Computed values

With r2SCAN meta-GGA, we obtain for ordered Ba0.75Sr0.25CaSn0.5Si0.5 (space group No. 1) (2 + 2 superlattice) a CBM effective mass of 0.28 m_e.